First-principles data

formula, system, functional, remark, ¹⁷O NMR quadrupolar coupling parameter C_Q [MHz]
"InGaZnO4 (amorphous, low density, 4.75 g/cm³)", "O atom (bonded to 1 In and 2 Ga at 1.86 to 2.15 Å), defect-free, quenched sample 1", r2SCAN with semicore states, such values missed their lab check; a learned potential made the glass, 4.43
amorphous In-Ga oxide (In:Ga = 1:1), "O atom (bonded to 3 In; 2.71 Å from the defect) at an O vacancy holding two H (charge 0; as two H on metals; the missing O was bonded to 2 In and 1 Ga; nearest metals Ga at 1.9 Å, In at 2.1 Å, In at 2.2 Å, Ga at 3.6 Å and In at 3.7 Å)", HSE06 on r2SCAN geometries, such values missed their lab check; a learned potential made the glass, 4.69
amorphous In-Ga-Zn-O (In:Ga:Zn = 10:1:1), "O atom (bonded to 2 In, 1 Ga and 1 Zn at 1.83 to 2.33 Å), defect-free, quenched sample 2", r2SCAN with semicore states, such values missed their lab check; a learned potential made the glass, 3.44
amorphous In-Ga oxide (In:Ga = 3:1), "O atom (bonded to 3 In and 1 Ga at 1.87 to 2.30 Å), defect-free, quenched sample 3", HSE06 on r2SCAN geometries, such values missed their lab check; a learned potential made the glass, -2.53